First-principles data

SnIn2S (I-42d), ε_biax = +1.5% in the (001) plane by GGA-PBEsol => volume 30.9 Å³ per atom
AuPt (R-3m) by MACE-MPA-0 (machine-learned potential) => volume 16.7 Å³ per atom
CuHfP (P-6m2) by MACE-MPA-0 (machine-learned potential) => volume 14.9 Å³ per atom
HfNi2Si2 (I4/mmm) by MACE-MPA-0 (machine-learned potential) => volume 13.6 Å³ per atom